Simulation summary

Q: What does r²SCAN give for Ga<sub>2</sub>Zn<sub>2</sub>YSr [P-3m1]?
A: The N(E) within ~0.4 eV of E<sub>F</sub> is 0.344 states/eV per atom.

Q: What does r²SCAN give for gallium at the silicon position (GaSi) (next to 10 Ni) in Ni<sub>7</sub>CoSi<sub>2</sub>Ge<sub>2</sub> [Pm] (on 1 of 4 sublattice sites)?
A: The N(E) within ~0.4 eV of E<sub>F</sub> is 0.461 states/eV per atom.

Task: estimate the HSE result for NiCo<sub>3</sub>Ti<sub>2</sub> [R-3m] (remark: doubtful: the cells may be in different spin or electronic states, so their differences needn't come from the stated change).
Answer: N(E) within ~0.4 eV of E<sub>F</sub> 0.879 states/eV per atom

Q: What does HSE give for a neutral carbon self-interstitial (C<sub>i</sub>) in GaTi<sub>8</sub>C<sub>4</sub> [I4/m] (26 atoms per supercell)?
A: The N(E) within ~0.4 eV of E<sub>F</sub> is 0.357 states/eV per atom.

Task: estimate the r2SCAN+SOC result for Sr5Ag2In [Fmmm].
Answer: N(E) within ~0.4 eV of E<sub>F</sub> 0.730 states/eV per atom

Q: What does r2SCAN-L give for Ta substituting for Ti (site 1 of 5) in TiAl [P3m1] (1 in 20)?
A: The N(E) within ~0.4 eV of E<sub>F</sub> is 0.875 states/eV per atom.

Task: estimate the r²SCAN result for Au<sub>4</sub>Ir<sub>12</sub>TaY<sub>15</sub> [I4mm].
Answer: N(E) within ~0.4 eV of E<sub>F</sub> 0.523 states/eV per atom

Q: What does GGA-PBEsol give for GaIr<sub>3</sub>Ni<sub>3</sub>Fe<sub>5</sub> [C2]?
A: The N(E) within ~0.4 eV of E<sub>F</sub> is 1.100 states/eV per atom, the spin polarisation near the Fermi level is 7.16 %, the largest on-site spin moment is 2.580 Bohr magnetons and the mixing energy relative to Fe<sub>5</sub>Ni<sub>6</sub>Ga and Fe<sub>5</sub>Ir<sub>6</sub>Ga in the C2/m structure is -3.477 meV atom⁻¹.

Task: estimate the mBEEF result for a neutral vacant tantalum site (VTa) (site 1 of 3) in W<sub>6</sub>Ta<sub>5</sub>Hf [C2/m] (24 atoms per supercell).
Answer: N(E) within ~0.4 eV of E<sub>F</sub> 0.935 states/eV per atom

Q: What does optPBE-vdW give for tin at the aluminum position (SnAl) (next to 6 Al and 6 Cu) in Al<sub>4</sub>Cu<sub>3</sub> [R-3m] (dopant: Sn, 2.78%)?
A: The N(E) within ~0.4 eV of E<sub>F</sub> is 0.325 states/eV per atom.

Task: estimate the GGA-PBEsol result for scandium at the titanium position (ScTi) in WNb<sub>4</sub>TiC<sub>4</sub> [P-1] (on 1 of 4 sublattice sites).
Answer: N(E) within ~0.4 eV of E<sub>F</sub> 0.394 states/eV per atom

Task: estimate the r²SCAN result for SnPt<sub>2</sub>La<sub>5</sub> [Fmmm].
Answer: N(E) within ~0.4 eV of E<sub>F</sub> 0.945 states/eV per atom